SiO2 (space group R32), (10-10) surface, 4.6 Å film / WC / IP: 6.90 eV [measured: SiO2 (amorphous): ionisation energy 9.4 eV]
(100)-oriented rock-salt germanium telluride surface, 6.0 Å slab / PBE (remark: doubtful: it includes the strain energy of another functional's geometry) / surface energy σ: 0.08 J/m²
S3 Se1 Sn2, Ge incorporated on the Sn sublattice (Ge_Sn) (next to 5 S and 1 Se) in a sheet, site fraction 1/12 / r2SCAN / IP: 6.41 eV
(101̄1)-oriented 3R-calcium disilicide surface, 9.7 Å slab / revPBE / WF: 3.67 eV
hexagonal barium vanadium sulfide / PBE / E_f: -1.38 eV atom⁻¹
(101̄0)-oriented WZ aluminum arsenide surface, 6.9 Å slab / revPBE / EA: 3.58 eV [measured: AlAs (zincblende, F-43m): electron affinity 3.5 eV (298 K)]
Ni3Al4 (space group C2/m), (001) surface, 9.1 Å film / AM05 / WF: 4.20 eV
Ti8CN3 (space group Cmmm), (100) surface, 3.5 Å film / PBEsol / mean nearest-neighbor separation: 2.009 angstrom / extent of the slab's atomic coordinates along the surface normal: 2.615 angstrom / shortest interatomic contact: 1.981 angstrom
Ta3MoS8, sheet / PBEsol / mean nearest-neighbor separation: 2.432 angstrom / out-of-plane distance between the outermost atoms: 3.133 angstrom / lattice parameter a: 6.537 angstrom / average distance d_avg from Mo to the 6 nearest atoms: 2.421 angstrom / average distance d_avg from Ta to the 6 nearest atoms: 2.449 angstrom
(0001)-oriented C40 tantalum disilicide surface (space group No. 180), 6.5 Å slab / PBE (remark: doubtful: it includes the strain energy of another functional's geometry) / surface energy σ: 2.36 J/m²
SnPb3O4 (space group I4mm), sheet, 2 layers / rVV10 (remark: doubtful) / IP: 3.77 eV
WSSe (space group Cm), sheet, 2 layers / rev-vdW-DF2 (remark: doubtful) / electron effective mass: 0.63 mₑ
(001)-oriented Ge1 O4 Si1 surface (space group No. 4), 21.1 Å slab / revPBE+D3(BJ) / computed minimum direct band gap: 3.034 eV
(112̄0)-oriented S1 Te1 Zn2 surface (space group No. 156), 8.1 Å slab / PBE / computed E_gap: 2.04 eV [measured: bulk ZnS0.5Te0.5 (alloy): band gap 2.36 eV]
(0001)-oriented rhombohedral antimony surface (space group No. 166), 7.4 Å slab / PBEsol / surface energy σ: 0.28 J/m²
(112̄0)-oriented CuPt-type InGaP₂ surface, 8.1 Å slab / PBEsol / computed E_gap: 1.36 eV [measured: bulk Ga0.5In0.5P (CuPt-ordered, R3m): band gap 1.85 eV (298 K, ordered alloy, smallest gap observed)]